Computed values

At the DFT-r2SCAN level, a neutral V_H center in FeSr2H6 (Fm-3m) (36-atom cell) shows an average outward displacement of the defect's nearest neighbors of 0.031 Å and a largest displacement of a host atom of 0.057 Å.
At the DFT-r2SCAN level, a neutral V_Cr center in Nb3CrS6 (P6_322) (40-atom cell, from the pure elements) (remark: doubtful: it includes the strain energy of another functional's geometry) shows a defect formation enthalpy ΔHf of 2.1 eV.
According to DFT-PBE, Al2Ru (110) (I4/mmm) (13.3 Å film) (remark: doubtful: it includes the strain energy of another functional's geometry) has an E_surf of 1.7 J m⁻².
According to SevenNet-l3i5 (machine-learned potential), IrCo2 (Immm) has a Voigt–Reuss–Hill shear modulus of 118.3 GPa, an E_VRH of 301.9 GPa, a Poisson's ratio (Voigt–Reuss–Hill average) of 0.276, a longitudinal sound velocity vl (polycrystalline) of 5.182 km/s, a vt (polycrystal) of 2.882 km/s and a Debye temperature (elastic) of 416.8 K.
According to DFT-PBEsol, a neutral V_Ga center (site 4 of 4) in Al3Ga4As7 (Cm) (42-atom cell) has a computed HOMO-LUMO gap of 0.000 eV.
At the DFT-PBEsol level, a neutral V_Mo center in a sheet of MoTe2 (molybdenum ditelluride) (36-atom cell) shows a vertical height h between the lowest and highest atoms of 3.639 Å, an average outward displacement of the defect's nearest neighbors of -0.122 Å and a largest displacement of a host atom of 0.131 Å.
At the DFT-PBEsol level, a Sb_V center in VTiO4 (P-42_1m) (1 in 4) shows an a of 4.591 Å, a unit cell dimension c of 5.877 Å, an average bond length at the dopant site (6 nearest neighbors) of 1.992 Å and a change in average atomic volume of 3.152 %.
At the DFT (LDA) level, a Sb_Hf center in 1T-hafnium disulfide (P-3m1) (under +3% of biaxial strain in the (0001) plane, 1 in 9) (remark: doubtful: the moment doesn't fit the electron count, so bands are partly filled on this k-mesh) shows a total magnetization of the cell of 0.694 μB and a maximum site-projected spin moment of 0.075 μB.
At the PBE0@PBE level, c-boron nitride (110) (9.0 Å film) shows a VBM depth below vacuum of 8.0 eV.
At the DFT-r2SCAN level, N-phase sodium niobate shows a computed largest eigenvalue gap in the neighborhood of the Fermi level of 3.146 eV and a computed HOMO-LUMO gap of 3.146 eV. In the lab, NaNbO3 (Pbcm) shows a band gap of 3.4 eV (photoconductivity).
At the WC level, Al6CuRu2 (100) (C2/m) (8.4 Å film) shows a mean density of states in a window of roughly ±0.2 eV centred on EF of 0.359 states/eV per atom.
According to DFT (LDA), epsilon-SnAg3 (100) (Pmmn) (9.6 Å film) has a work function Φ of 4.7 eV.
At the r2SCAN+SOC level, Ga substituting for Ge in Pt2GeSi (Pmc21) (1 in 8) shows a mean density of states in a window of roughly ±0.4 eV centred on EF of 0.232 states/eV per atom.
At the DFT (LDA) level, Ti2CN (010) (Cmmm) (17.0 Å film) shows a mean density of states in a window of roughly ±0.2 eV centred on EF of 0.291 states/eV per atom.
At the DFT-PBEsol level, ordered Ga0.25Al0.75N (100) (Pmn2_1) (6.3 Å film) shows an E_surf of 2.3 J m⁻².
According to optB86b-vdW, δ-tungsten mononitride (11-20) (P-6m2) (10.0 Å film) has a work function Φ of 4.7 eV. When WN (phase not stated) is measured, the work function is 5 eV.